Computed values

crystal; symmetry; theory; result
ZrCu2TeSeS; C2/m, No. 12; r²SCAN; "Se-site V_zz -13.7 ×10²¹ V/m²; η_Q(Se) 0.27; S-site V_zz 4.62 ×10²¹ V/m²; η_Q(S) 0.69; S quadrupolar coupling constant C_Q (absolute value) 7.76 MHz; highest NQR transition frequency for S 4.17 MHz"
InN2H5F2; P21/c, No. 14; r2SCAN+rVV10; "In-site V_zz -6.34 ×10²¹ V/m²; η_Q(In) 0.95; In quadrupolar coupling constant C_Q (absolute value) 118 MHz; highest NQR transition frequency for In 18.2 MHz"
CoBaTeO5; C2/c, No. 15; r2SCAN+U; "Ba-site V_zz 21.7 ×10²¹ V/m²; η_Q(Ba) 0.25; Ba quadrupolar coupling constant C_Q (absolute value) 124 MHz; highest NQR transition frequency for Ba 62.6 MHz; Co-site V_zz 3.95 ×10²¹ V/m²; η_Q(Co) 0.09"
Pd8La2P; Amm2, No. 38; r²SCAN; "La-site V_zz -4.39 ×10²¹ V/m²; η_Q(La) 0.88; La quadrupolar coupling constant C_Q (absolute value) 21.9 MHz; highest NQR transition frequency for La 4.30 MHz; P-site V_zz 2.34 ×10²¹ V/m²; η_Q(P) 0.08"
BaIrZn2; Cmcm; r²SCAN; "Ba-site V_zz -12.7 ×10²¹ V/m²; η_Q(Ba) 0.73; Ba quadrupolar coupling constant C_Q (absolute value) 72.6 MHz; highest NQR transition frequency for Ba 39.4 MHz; Zn-site V_zz 8.25 ×10²¹ V/m²; η_Q(Zn) 0.09"
Mg2CaAsN; P4/mmm, No. 123; r²SCAN; "Ca-site V_zz -6.85 ×10²¹ V/m²; η_Q(Ca) 0.00; Ca quadrupolar coupling constant C_Q (absolute value) 6.76 MHz; highest NQR transition frequency for Ca 1.45 MHz; Mg-site V_zz -5.01 ×10²¹ V/m²; η_Q(Mg) 0.07"
AgMn5I12; C2/m; r2SCAN+U+rVV10; "Ag-site V_zz 2.34 ×10²¹ V/m²; η_Q(Ag) 0.03"
Al2FeLi3O6; C2/m, No. 12; r2SCAN+U; "Fe-site V_zz 2.93 ×10²¹ V/m²; η_Q(Fe) 0.11; Al-site V_zz 0.42 ×10²¹ V/m²; η_Q(Al) 0.14; Al quadrupolar coupling constant C_Q (absolute value) 1.47 MHz; highest NQR transition frequency for Al 0.440 MHz"
In3MgNa3Br8; R-3m, No. 166; r2SCAN+rVV10; "Na-site V_zz 0.25 ×10²¹ V/m²; η_Q(Na) 0.29; Na quadrupolar coupling constant C_Q (absolute value) 0.639 MHz; highest NQR transition frequency for Na 0.324 MHz; Mg-site V_zz 0.035 ×10²¹ V/m²; η_Q(Mg) 0.00"
Li2OHAt; Pnma, No. 62; r²SCAN; "At-site V_zz 18.9 ×10²¹ V/m²; η_Q(At) 0.13"
SrPt2SnSb; P21/m; r²SCAN; "Sb-site V_zz -18.2 ×10²¹ V/m²; η_Q(Sb) 0.41; Sb quadrupolar coupling constant C_Q (absolute value) 239 MHz; highest NQR transition frequency for Sb 69.6 MHz"
KYCuBr6; C2; r2SCAN+U+rVV10; "Cu-site V_zz -12.6 ×10²¹ V/m²; η_Q(Cu) 0.01; Cu quadrupolar coupling constant C_Q (absolute value) 67.0 MHz; highest NQR transition frequency for Cu 33.5 MHz"